{"compound": "HfRbCsCl4Br2", "space_group": "I-4m2", "method": "r2SCAN0", "remark": "doubtful: the cell and its end members may not have kept one structure", "energy of mixing from Rb2HfCl4Br2 and Cs2HfCl4Br2 in the I4/mmm structure [meV/atom]": 2.106}